amorphous tantalum lanthanum oxide (Ta0.77La0.23O2.27) | r2SCAN+rVV10 (remark: a learned potential made the glass; this method failed its lab check; its conductivities tend to be low) | thermal conductivity at room temperature from Allen-Feldman theory 0.658 W/mK | thermal diffusivity κ/(ρc) at room temperature 0.300 mm²/s
amorphous La49Si23Zr16Sc12 oxide | r2SCAN+rVV10 (remark: a learned potential made the glass; this method failed its lab check; its conductivities tend to be low) | thermal conductivity at room temperature from Allen-Feldman theory 0.720 W/mK | thermal diffusivity κ/(ρc) at room temperature 0.331 mm²/s
amorphous Ge39Si11S50 | r2SCAN+rVV10 (remark: a learned potential made the glass; this method failed its lab check; its conductivities tend to be low) | thermal conductivity at room temperature from Allen-Feldman theory 0.240 W/mK | thermal diffusivity κ/(ρc) at room temperature 0.160 mm²/s
amorphous aluminum hafnium niobium oxide (Hf/(Al+Hf+Nb) = 0.2, Nb/(Al+Hf+Nb) = 0.12) | r2SCAN+rVV10 (remark: a learned potential made the glass; this method failed its lab check; its conductivities tend to be low) | thermal conductivity at room temperature from Allen-Feldman theory 1.11 W/mK | thermal diffusivity κ/(ρc) at room temperature 0.437 mm²/s
amorphous hafnium lanthanum silicon oxide (La/(Hf+La+Si) = 0.33, Si/(Hf+La+Si) = 0.29) | r2SCAN+rVV10 (remark: a learned potential made the glass; this method failed its lab check; its conductivities tend to be low) | thermal conductivity at room temperature from Allen-Feldman theory 0.641 W/mK | thermal diffusivity κ/(ρc) at room temperature 0.297 mm²/s
amorphous HfScON (31.5 at.% Hf, 3.1 at.% Sc, 60.8 at.% O and 4.6 at.% N) | r2SCAN+rVV10 (remark: a learned potential made the glass; this method failed its lab check; its conductivities tend to be low) | thermal conductivity at room temperature from Allen-Feldman theory 0.831 W/mK | thermal diffusivity κ/(ρc) at room temperature 0.327 mm²/s
amorphous Si0.738C0.262:H (39 at.% H, ρ = 2.186 g/cm³) | r2SCAN+rVV10 (remark: a learned potential made the glass; the alloy has partly unmixed; this method failed its lab check; its conductivities tend to be low) | thermal conductivity at room temperature from Allen-Feldman theory 0.583 W/mK | thermal diffusivity κ/(ρc) at room temperature 0.302 mm²/s
amorphous silicon yttrium hafnium oxide (Y/(Si+Y+Hf) = 0.34, Hf/(Si+Y+Hf) = 0.29) | r2SCAN+rVV10 (remark: a learned potential made the glass; this method failed its lab check; its conductivities tend to be low) | thermal conductivity at room temperature from Allen-Feldman theory 0.693 W/mK | thermal diffusivity κ/(ρc) at room temperature 0.316 mm²/s
amorphous aluminum tantalum oxide (Ta/(Al+Ta) = 0.49) | r2SCAN+rVV10 (remark: a learned potential made the glass; this method failed its lab check; its conductivities tend to be low) | thermal conductivity at room temperature from Allen-Feldman theory 0.756 W/mK | thermal diffusivity κ/(ρc) at room temperature 0.335 mm²/s
amorphous zirconium bismuth titanium oxide (Bi/(Zr+Bi+Ti) = 0.28, Ti/(Zr+Bi+Ti) = 0.22) | r2SCAN+rVV10 (remark: a learned potential made the glass; this method failed its lab check; its conductivities tend to be low) | thermal conductivity at room temperature from Allen-Feldman theory 0.793 W/mK | thermal diffusivity κ/(ρc) at room temperature 0.337 mm²/s
amorphous silicon yttrium oxide (Si0.9Y0.1O1.95) | r2SCAN+rVV10 (remark: a learned potential made the glass; the cells have voids; this method failed its lab check; its conductivities tend to be low) | thermal conductivity at room temperature from Allen-Feldman theory 0.855 W/mK | thermal diffusivity κ/(ρc) at room temperature 0.492 mm²/s
amorphous Ge-S-Se-In (25 at.% S, 16 at.% Se and 11 at.% In, balance Ge) | r2SCAN+rVV10 (remark: a learned potential made the glass; this method failed its lab check; its conductivities tend to be low) | thermal conductivity at room temperature from Allen-Feldman theory 0.250 W/mK | thermal diffusivity κ/(ρc) at room temperature 0.156 mm²/s
amorphous SiMgON (26.1 at.% Si, 17.4 at.% Mg, 30.5 at.% O and 26 at.% N) | r2SCAN+rVV10 (remark: a learned potential made the glass; this method failed its lab check; its conductivities tend to be low) | thermal conductivity at room temperature from Allen-Feldman theory 1.18 W/mK | thermal diffusivity κ/(ρc) at room temperature 0.527 mm²/s
amorphous tantalum titanium niobium oxide (Ti/(Ta+Ti+Nb) = 0.3, Nb/(Ta+Ti+Nb) = 0.2) | r2SCAN+rVV10 (remark: a learned potential made the glass; this method failed its lab check; its conductivities tend to be low) | thermal conductivity at room temperature from Allen-Feldman theory 0.744 W/mK | thermal diffusivity κ/(ρc) at room temperature 0.335 mm²/s
amorphous aluminum zirconium hafnium oxide (Zr/(Al+Zr+Hf) = 0.31, Hf/(Al+Zr+Hf) = 0.08) | r2SCAN+rVV10 (remark: a learned potential made the glass; this method failed its lab check; its conductivities tend to be low) | thermal conductivity at room temperature from Allen-Feldman theory 1.10 W/mK | thermal diffusivity κ/(ρc) at room temperature 0.440 mm²/s
amorphous (In0.66Ga0.34)2O3 | r2SCAN+rVV10 (remark: a learned potential made the glass; this method failed its lab check; its conductivities tend to be low) | thermal conductivity at room temperature from Allen-Feldman theory 0.790 W/mK | thermal diffusivity κ/(ρc) at room temperature 0.314 mm²/s